Simulation summary

1. NbMo₂Te₆ in P-6m2, #187: r²SCAN+rVV10 formation energy from the elements -0.36 eV per atom
2. RuIr₄Ni in Amm2, #38: SevenNet-l3i5 (machine-learned potential) formation energy from the elements 0.02 eV per atom
3. BaMoH₆ in R-3m, #166: DFT-LDA (remark: doubtful: it includes the strain energy of another functional's geometry) formation energy from the elements 0.06 eV per atom
4. HfWCN in P3m1, #156: OFR2 (remark: doubtful: it includes the strain energy of another functional's geometry) formation energy from the elements -0.52 eV per atom
5. Sr₃FeBi₂O₉ in P-3m1, #164: r2SCAN meta-GGA formation energy from the elements -2.00 eV per atom
6. CdMg₃O₄ in R-3m, #166: DFT (PBEsol) formation energy from the elements -2.35 eV per atom
7. MgSn₂P₂ in R-3m, #166: r2SCAN meta-GGA formation energy from the elements -0.25 eV per atom
8. Pd3Ni3Ge2Si2 in Cm: PET-OMat-S (machine-learned potential) formation energy from the elements -0.35 eV per atom
9. CaCu₂Si₂ in I4/mmm, #139: PET-MAD-S 1.6 (machine-learned potential) formation energy from the elements -0.43 eV per atom
10. ZrPt₂Se₆ in C2/m, #12: r²SCAN+D3(BJ) formation energy from the elements -0.77 eV per atom
11. Ti₇Te in Fm-3m, #225: RPA@r²SCAN formation energy from the elements -0.13 eV per atom
12. SnWSSe₃ in Pm, #6: r²SCAN+rVV10 formation energy from the elements -0.39 eV per atom
13. ZrRhAu in I4mm, #107: revTPSS (remark: doubtful: it includes the strain energy of another functional's geometry) formation energy from the elements -0.65 eV per atom
14. MnFe₃PdNi₅ in Pmm2, #25: DFT-LDA (remark: doubtful: it includes the strain energy of another functional's geometry) formation energy from the elements 0.04 eV per atom
15. Sn₃CdO₄ in R-3m, #166: DFT (PBEsol) formation energy from the elements -0.94 eV per atom
16. Mo₃B₄ in Immm, #71: DFT-LDA (remark: doubtful: it includes the strain energy of another functional's geometry) formation energy from the elements -0.47 eV per atom
17. Al₆PAs₅ in R3, #146: r2SCAN meta-GGA formation energy from the elements -0.64 eV per atom
18. NbS₂ in R3m, #160: r²SCAN+D3(BJ) formation energy from the elements -1.26 eV per atom; vs measured: NbS2 (phase not stated): formation enthalpy = -356 kJ/mol, or -1.23 eV/atom (298.15 K)
19. Ba₃SrO₄ in Amm2, #38: DFT (PBEsol) formation energy from the elements -2.59 eV per atom
20. PtCoNiSi₆ in Imm2, #44: DFT-LDA (remark: doubtful: it includes the strain energy of another functional's geometry) formation energy from the elements -0.53 eV per atom
21. MnPt₅ in Amm2, #38: r2SCAN meta-GGA formation energy from the elements -0.26 eV per atom
22. CSi₄ in Imm2, #44: PET-OMAD-S (machine-learned potential) formation energy from the elements 0.14 eV per atom
23. HfSnS₂Se₂ in P-3m1, #164: DFT-LDA (remark: doubtful: it includes the strain energy of another functional's geometry) formation energy from the elements -0.95 eV per atom
24. Mn₄N₃ in I4/mmm, #139: r2SCAN meta-GGA (remark: doubtful: it includes the strain energy of another functional's geometry) formation energy from the elements -0.42 eV per atom
25. In₂Al₃As₄P in I-4m2, #119: PET-MAD-S 1.6 (machine-learned potential) formation energy from the elements -0.52 eV per atom
26. Ag₂InAsTe₄ in I-4, #82: SevenNet-0+D3(BJ) (machine-learned potential) formation energy from the elements -0.04 eV per atom
27. MgLa₂SiO₆ in R-3, #148: DFT (PBEsol) formation energy from the elements -3.31 eV per atom
28. Al₂Si₄Se₁₁ in P-1, #2: rev-vdW-DF2 formation energy from the elements -0.38 eV per atom
29. Pb₄ZnS₄Te in I4/m, #87: MACE-MPA-0 (machine-learned potential) formation energy from the elements -0.43 eV per atom
30. FeB-type HfSi: DFT-LDA (remark: doubtful: it includes the strain energy of another functional's geometry) formation energy from the elements -0.90 eV per atom; vs measured: formation enthalpy = -0.73719 eV/atom
31. HfFe₅B₂ in Immm, #71: RPA@PBEsol (remark: doubtful: it includes the strain energy of another functional's geometry) formation energy from the elements -0.30 eV per atom
32. Cd2PtO4 in Cmmm: r2SCAN meta-GGA formation energy from the elements -1.04 eV per atom